Computed values

Q: What does r²SCAN give for YMn₂O₄ [#88]?
A: The E_form is -2.7 eV atom⁻¹.

Task: estimate the r²SCAN result for Cs₂NaP₇ [#1].
Answer: E_form -0.5 eV atom⁻¹

Q: What does r²SCAN give for LiBaVO₄ [#12]?
A: The E_form is -2.9 eV atom⁻¹.

Task: estimate the r²SCAN+rVV10 result for spinel CdCr₂Se₄.
Answer: E_form -0.8 eV atom⁻¹

Task: estimate the r²SCANh result for Ba₄HfTi₃O₁₂ [#8].
Answer: E_form -3.5 eV atom⁻¹

Q: What does r²SCAN give for MoNiBe [#63]?
A: The E_form is -0.2 eV atom⁻¹.

Task: estimate the r²SCAN result for Mg(BF₄)I [#135].
Answer: E_form -2.8 eV atom⁻¹

Q: What does r²SCAN+U+rVV10 give for CrMoCl6 [Fdd2]?
A: The E_form is -1.4 eV atom⁻¹.

Q: What does r²SCAN+rVV10 give for NaFe₄S₄ [#10]?
A: The E_form is -0.6 eV atom⁻¹.

Task: estimate the r²SCAN+rVV10 result for CsRhSnO4 [Pmmn].
Answer: E_form -1.6 eV atom⁻¹

Q: What does r²SCAN+rVV10 give for NaOH·3H₂O [#4]?
A: The E_form is -1.2 eV atom⁻¹.

Task: estimate the PBE result for Ti₂VAl [#225].
Answer: E_form -0.2 eV atom⁻¹

Task: estimate the r²SCAN+rVV10 result for Cs₂In₂IBr₅ [#79].
Answer: E_form -1.4 eV atom⁻¹

Task: estimate the r²SCAN result for hcp Ru.
Answer: E_form 0.0 eV atom⁻¹

Task: estimate the r²SCAN+U result for MgVSi₂O₆ [#15].
Answer: E_form -2.9 eV atom⁻¹

Task: estimate the r²SCAN result for cubic Laves phase CaRh₂.
Answer: E_form -0.4 eV atom⁻¹

Q: What does PBE give for ScNiB₄ [#65]?
A: The E_form is -0.6 eV atom⁻¹.

Q: What does r²SCAN give for LaRh4P12 [Im-3]?
A: The E_form is -0.7 eV atom⁻¹.

Task: estimate the r²SCAN+rVV10 result for RbCoOBr₂ [#57].
Answer: E_form -1.3 eV atom⁻¹

Q: What does r²SCAN give for MnVO₄ [#14]?
A: The E_form is -2.3 eV atom⁻¹.

Q: What does r²SCAN+rVV10 give for HfOS [#186]?
A: The E_form is -2.7 eV atom⁻¹.

Task: estimate the r²SCAN result for Sr₂HgF₆ [#164].
Answer: E_form -3.4 eV atom⁻¹

Task: estimate the r²SCAN result for L21 Ir₂MnGa.
Answer: E_form -0.5 eV atom⁻¹

Task: estimate the PBE result for Eu₂PI [#166].
Answer: E_form -1.5 eV atom⁻¹